{"compound": "(101) tetragonal TlInSe2 surface", "space_group": "No. 140", "system": "film thickness 7.8 Å", "method": "PET-OMat-S (machine-learned potential)", "γ_surf [J/m^2]": 0.33}
{"compound": "SnGe", "space_group": "P3m1", "system": "neutral Ge vacancy (next to 3 Ge and 1 Sn), 32-atom cell, Sn-rich", "method": "rev-vdW-DF2", "ΔE_f [eV]": 0.62}
{"compound": "clinopyroxene MgGeO3", "space_group": "C2/c", "method": "DFT (PBE)", "ΔE_f [eV per atom]": -2.15, "lab value": "MgGeO3 (phase not stated): formation enthalpy -1208.3 kJ/mol, or -2.5046 eV/atom (298 K)"}
{"compound": "NbB2", "system": "(11-20)-oriented film, ~9 Å thick, outermost Nb replaced by W", "method": "DFT (PBEsol)", "mean nearest-neighbour distance [Å]": 1.983, "separation of the outermost nuclei along the surface normal [Å]": 7.777, "substituent–host nearest-neighbor distance in the film [Å]": 2.297}
{"compound": "AgCu", "space_group": "R-3m", "system": "(11-20) surface, 9.6 Å film", "method": "DFT (PBEsol)", "density of states within about 0.2 eV of the Fermi energy [states/eV per atom]": 0.299}
{"compound": "(11-20) Ga2PSb surface", "space_group": "No. 156", "system": "film thickness 6.1 Å", "method": "DFT (PBEsol)", "CBM depth below vacuum [eV]": 4.73}
{"compound": "Hf2GeSiO8", "space_group": "I-4", "system": "neutral Si-on-Hf antisite (site 1 of 2), 24-atom cell, from the pure elements", "method": "revTPSS", "remark": "doubtful: it includes the strain energy of another functional's geometry", "ΔE_f [eV]": 5.29}
{"compound": "(110) zinc-blende CdS surface", "space_group": "No. 216", "system": "film thickness 8.2 Å", "method": "hybrid DFT (HSE06)", "CBM depth below vacuum [eV]": 3.87, "lab value": "CdS (P63mc): electron affinity 4.5 eV"}
{"compound": "Ag2AlGaAs2I2", "space_group": "C2", "system": "(100) surface, 15.3 Å film", "method": "DFT (r2SCAN)", "remark": "doubtful: it includes the strain energy of another functional's geometry", "γ_surf [J/m^2]": 0.54}
{"compound": "CoNiRuSi6", "space_group": "No. 44", "method": "PET-OMat-S (machine-learned potential)", "bulk elastic modulus [GPa]": 163}
{"compound": "Y2Ni2BiSb", "space_group": "No. 160", "method": "BLYP", "electron effective mass [mₑ]": 0.78}
{"compound": "PbSnSe2Te", "space_group": "R3m", "method": "DFT (PBE)", "density of states within about 0.2 eV of the Fermi energy [states/eV per atom]": 0.365}
{"compound": "rutile MoO2", "space_group": "No. 136", "method": "optB88-vdW", "density of states within about 0.2 eV of the Fermi energy [states/eV per atom]": 0.410, "degree of spin polarisation around E_F [%]": 36.11, "highest spin moment of any atom [μ_B]": 1.720}
{"compound": "ZrVSe2Te2", "space_group": "No. 6", "method": "DFT (LDA)", "net spin moment [Bohr magnetons per atom]": 0.18}
{"compound": "β-Nb2N", "space_group": "P-31m", "system": "neutral N vacancy (site 2 of 2), 27-atom cell, Nb-rich", "method": "DFT (PBE)", "remark": "doubtful: it includes the strain energy of another functional's geometry", "ΔE_f [eV]": 0.87}
{"compound": "Ga2SeS", "space_group": "No. 156", "system": "ultrathin sheet, 1-layer", "method": "DFT (r2SCAN)", "remark": "doubtful", "ionization potential (IP) [eV]": 6.45}